[LAK] Sc4Ru3Ga [R-3m]: electronic density of states near the Fermi level (within about 0.4 eV) = 0.455 states/eV per atom
[MS-PBEl] Ga₂Cu₂NiPdZr₂ [P4̄m2]: electronic density of states near the Fermi level (within about 0.4 eV) = 0.405 states/eV per atom
[BEEF-vdW] Bi₂CoLa₄ [Cmmm]: electronic density of states near the Fermi level (within about 0.4 eV) = 0.819 states/eV per atom
[rev-vdW-DF2] Ti₂ZrTe₆ [P3̄1m], In(Ti), 1 in 6: electronic density of states near the Fermi level (within about 0.4 eV) = 0.517 states/eV per atom
[r²SCAN] Nb₂SC MAX phase, Te(S), 1 in 8: electronic density of states near the Fermi level (within about 0.4 eV) = 0.431 states/eV per atom
[GAM] Ir3Zn2 [R-3m]: electronic density of states near the Fermi level (within about 0.4 eV) = 0.770 states/eV per atom
[HSEsol] Ti₂TaC₂Si [P3̄m1], neutral Nᵢ, 48-atom cell: electronic density of states near the Fermi level (within about 0.4 eV) = 0.215 states/eV per atom
[optB88-vdW] AlZnNiSc [Imm2]: electronic density of states near the Fermi level (within about 0.4 eV) = 0.471 states/eV per atom
[HSE06] Ti5Si3 [P63/mcm], Sb substituting for Ti (15-fold site), 1 in 20: electronic density of states near the Fermi level (within about 0.4 eV) = 0.469 states/eV per atom
[BEEF-vdW] corundum-type Ti₂O₃ [R3̄c]: electronic density of states near the Fermi level (within about 0.4 eV) = 0.662 states/eV per atom
[r²SCAN] NaCl-type InAs, Ru(In), 1 in 16: electronic density of states near the Fermi level (within about 0.4 eV) = 0.498 states/eV per atom
[HSE06] CoMo₅Ta₆ [Immm]: electronic density of states near the Fermi level (within about 0.4 eV) = 0.472 states/eV per atom
[optPBE-vdW] orthorhombic Al₆Mn, Li(Mn), 1 in 4: electronic density of states near the Fermi level (within about 0.4 eV) = 0.388 states/eV per atom
[r2SCAN+D4] Ga₂Mg [I4/mmm]: electronic density of states near the Fermi level (within about 0.4 eV) = 0.362 states/eV per atom
[LDA] InZr₄Sc [C2/m], Hf(Sc), 1 in 6: electronic density of states near the Fermi level (within about 0.4 eV) = 1.205 states/eV per atom
[WC] Ni₁₅Fe₄Mn [P4/mmm]: electronic density of states near the Fermi level (within about 0.4 eV) = 0.800 states/eV per atom, spin polarization near EF = -46.89 %, largest on-site spin moment = 3.221 μ_B
[r2SCAN+rVV10] Mg6AlO8 [Fm-3m]: electronic density of states near the Fermi level (within about 0.4 eV) = 0.555 states/eV per atom
[rVV10] TaHf₂S₄Se₂ [P3̄m1], Bi(S) (site 2 of 2), 1 in 16: electronic density of states near the Fermi level (within about 0.4 eV) = 0.336 states/eV per atom
[MS-B86bl] Al₇Ti₆ [R3̄m], neutral Al(Ti) (16-fold site), 52-atom cell: electronic density of states near the Fermi level (within about 0.4 eV) = 0.602 states/eV per atom
[SOGGA] Ga₂LaSr [P1̄]: electronic density of states near the Fermi level (within about 0.4 eV) = 0.896 states/eV per atom
[HSE06+D3(BJ)] TaMoS3Te [Pm], N substituting for S (site 1 of 6), 1 in 12: electronic density of states near the Fermi level (within about 0.4 eV) = 0.278 states/eV per atom
[PBEsol] cubic Laves phase Co₂Yb, neutral Co(Yb), 24-atom cell (remark: doubtful): electronic density of states near the Fermi level (within about 0.4 eV) = 2.544 states/eV per atom, net μ_spin per cell = 24.37 μ_B
[rVV10] W₃NbS₂Se₆ [Imm2], Al(W) (next to 6 Se), 1 in 6: electronic density of states near the Fermi level (within about 0.4 eV) = 0.562 states/eV per atom
[HSE06] 4H-CrBaO₃, neutral Vac(O) (site 2 of 2), 40-atom cell (remark: not the ground state; doubtful: the average over energy may be far from the value at the Fermi level itself, and can even change the other way): electronic density of states near the Fermi level (within about 0.4 eV) = 0.014 states/eV per atom